With DFT-HSE06, we obtain for the (110) face of Ag₂BiSbSe₄ (Imma) (5.7 Å slab) a CBM depth below vacuum of 3.32 eV.
With DFT-r2SCAN, we obtain for the (101) face of silver tantalate (AgTaO₃) (P4/mbm) (9.6 Å slab) a CBM depth below vacuum of 4.08 eV.
With SOGGA, we obtain for the (100) face of Na₃AuO₂ (P4₂/mnm) (14.5 Å slab) a CBM depth below vacuum of 1.85 eV.
Calculations on a 2D sheet of YTeBr (Pmmn) (2 monolayers) with rVV10 yield a CBM depth below vacuum of 4.30 eV.